First-principles data

crystal & symmetry & system & functional & remark & E(ε) − E(0) [meV per atom] & σ (uniaxial, tension positive) [GPa] \\
\hline
Mn$_{2}$PBr & Cm & +1% strain applied along the [100] axis & PET-OMat-S (machine-learned potential) & doubtful: it relaxed to a cell whose proportions differ from the given one's by over 8% & 0.261 & 0.459 \\